Rb2LiSbBr6 (Fm-3m) by r2SCAN+rVV10 → average Bader volume per Rb atom 31.2 Å³, average Bader volume per Li atom 3.8 Å³, average Bader volume per Sb atom 19.3 Å³, average Bader volume per Br atom 39.5 Å³
B8O (P21/m) by r2SCAN meta-GGA → average Bader volume per B atom 6.9 Å³, average Bader volume per O atom 11.2 Å³
SrInSn4 (F-43m) by r2SCAN meta-GGA → average Bader volume per Sr atom 21.5 Å³, average Bader volume per In atom 31.6 Å³, average Bader volume per Sn atom 30.9 Å³
tetragonal Au$_2$BaGaSn (No. 129) by r2SCAN meta-GGA → average Bader volume per Ba atom 26.0 Å³, average Bader volume per Au atom 27.5 Å³, average Bader volume per Ga atom 16.8 Å³, average Bader volume per Sn atom 24.8 Å³
orthorhombic ClGaTe (No. 58) by r2SCAN+rVV10 → average Bader volume per Ga atom 16.1 Å³, average Bader volume per Te atom 38.2 Å³, average Bader volume per Cl atom 31.7 Å³
rhombohedral AuCu$_6$ (No. 166) by r2SCAN meta-GGA → average Bader volume per Cu atom 11.5 Å³, average Bader volume per Au atom 18.1 Å³
Cs3Pa2Se5F2 (I4/mmm) by r2SCAN+rVV10 → average Bader volume per Cs atom 39.5 Å³, average Bader volume per Pa atom 20.0 Å³, average Bader volume per Se atom 38.3 Å³, average Bader volume per F atom 19.1 Å³
tetragonal Ag$_2$BaBiP (No. 129) by r2SCAN+rVV10 → average Bader volume per Ba atom 26.6 Å³, average Bader volume per Ag atom 21.3 Å³, average Bader volume per Bi atom 31.1 Å³, average Bader volume per P atom 23.8 Å³
Au5GeBi2 (Cm) by r2SCAN meta-GGA → average Bader volume per Au atom 21.4 Å³, average Bader volume per Ge atom 15.8 Å³, average Bader volume per Bi atom 24.0 Å³
monoclinic GaPt$_2$Sc$_2$ (No. 15) by r2SCAN meta-GGA → average Bader volume per Sc atom 11.1 Å³, average Bader volume per Pt atom 24.9 Å³, average Bader volume per Ga atom 17.8 Å³
Sr2IrSnN (P4/mmm) by r2SCAN meta-GGA → average Bader volume per Sr atom 19.1 Å³, average Bader volume per Ir atom 28.1 Å³, average Bader volume per Sn atom 40.4 Å³, average Bader volume per N atom 13.2 Å³
orthorhombic Au$_2$Ca$_2$Zn (No. 71) by r2SCAN meta-GGA → average Bader volume per Ca atom 14.5 Å³, average Bader volume per Au atom 32.1 Å³, average Bader volume per Zn atom 21.2 Å³
tetragonal CoCrCuO$_4$ (No. 91) by r2SCAN+U → average Bader volume per Cu atom 10.5 Å³, average Bader volume per Co atom 7.2 Å³, average Bader volume per Cr atom 7.5 Å³, average Bader volume per O atom 10.6 Å³
rhombohedral CHf$_2$Sb (No. 166) by r2SCAN meta-GGA → average Bader volume per Hf atom 13.6 Å³, average Bader volume per C atom 14.9 Å³, average Bader volume per Sb atom 28.4 Å³
tetragonal AuCa$_4$Sn$_3$ (No. 123) by r2SCAN meta-GGA → average Bader volume per Ca atom 14.8 Å³, average Bader volume per Au atom 33.4 Å³, average Bader volume per Sn atom 40.6 Å³
La8Co3Zn2 (P2/m) by r2SCAN meta-GGA → average Bader volume per La atom 29.2 Å³, average Bader volume per Co atom 26.4 Å³, average Bader volume per Zn atom 34.3 Å³
LiInTeSe (I212121) by r2SCAN+rVV10 → average Bader volume per Li atom 3.9 Å³, average Bader volume per In atom 22.7 Å³, average Bader volume per Te atom 48.5 Å³, average Bader volume per Se atom 41.2 Å³
Y4SbSe2 (Cmcm) by r2SCAN+rVV10 → average Bader volume per Y atom 19.4 Å³, average Bader volume per Sb atom 44.3 Å³, average Bader volume per Se atom 31.6 Å³
Sc4Ru7Ge6 (Im-3m) by r2SCAN meta-GGA → average Bader volume per Sc atom 10.3 Å³, average Bader volume per Ru atom 17.9 Å³, average Bader volume per Ge atom 16.7 Å³
orthorhombic AlErPd (No. 62) by r2SCAN meta-GGA → average Bader volume per Er atom 16.2 Å³, average Bader volume per Pd atom 29.3 Å³, average Bader volume per Al atom 12.2 Å³
rhombohedral AsGe$_3$S$_4$Y$_8$ (No. 166) by r2SCAN meta-GGA → average Bader volume per Y atom 15.7 Å³, average Bader volume per Ge atom 33.4 Å³, average Bader volume per As atom 32.7 Å³, average Bader volume per S atom 29.3 Å³
triclinic C$_{11}$H$_{15}$N$_3$OS (No. 2) by r2SCAN+rVV10 → average Bader volume per C atom 8.4 Å³, average Bader volume per H atom 6.5 Å³, average Bader volume per O atom 18.6 Å³, average Bader volume per N atom 16.9 Å³, average Bader volume per S atom 25.2 Å³
cubic AlCuPd$_2$ (No. 225) by r2SCAN meta-GGA → average Bader volume per Pd atom 18.4 Å³, average Bader volume per Cu atom 11.0 Å³, average Bader volume per Al atom 6.4 Å³
orthorhombic LuRbS$_3$Zn (No. 63) by r2SCAN+rVV10 → average Bader volume per Rb atom 27.1 Å³, average Bader volume per Lu atom 13.5 Å³, average Bader volume per Zn atom 12.5 Å³, average Bader volume per S atom 31.0 Å³
hexagonal Al$_3$BC$_3$ (No. 194) by r2SCAN meta-GGA → average Bader volume per Al atom 4.3 Å³, average Bader volume per B atom 3.9 Å³, average Bader volume per C atom 20.9 Å³
Zr3AlC2 MAX phase (P63/mmc) by r2SCAN meta-GGA → average Bader volume per Zr atom 13.5 Å³, average Bader volume per Al atom 26.4 Å³, average Bader volume per C atom 14.6 Å³
triclinic FeMn$_2$N$_4$Ru (No. 1) by r2SCAN meta-GGA → average Bader volume per Mn atom 9.4 Å³, average Bader volume per Fe atom 9.5 Å³, average Bader volume per Ru atom 13.7 Å³, average Bader volume per N atom 11.3 Å³
orthorhombic Al$_5$Y$_3$ (No. 63) by r2SCAN meta-GGA → average Bader volume per Y atom 17.2 Å³, average Bader volume per Al atom 25.0 Å³
cubic Ba$_2$FeO$_6$Y (No. 225) by r2SCAN+U → average Bader volume per Ba atom 21.6 Å³, average Bader volume per Y atom 11.7 Å³, average Bader volume per Fe atom 6.3 Å³, average Bader volume per O atom 12.8 Å³
orthorhombic BrS$_2$Ta (No. 63) by r2SCAN+rVV10 → average Bader volume per Ta atom 11.7 Å³, average Bader volume per S atom 21.7 Å³, average Bader volume per Br atom 28.0 Å³
rhombohedral InO$_6$SbZn$_2$ (No. 146) by r2SCAN meta-GGA → average Bader volume per Zn atom 9.4 Å³, average Bader volume per In atom 11.5 Å³, average Bader volume per Sb atom 9.1 Å³, average Bader volume per O atom 12.3 Å³
orthorhombic Al$_5$Rh$_6$Sc (No. 65) by r2SCAN meta-GGA → average Bader volume per Sc atom 8.9 Å³, average Bader volume per Rh atom 21.3 Å³, average Bader volume per Al atom 5.5 Å³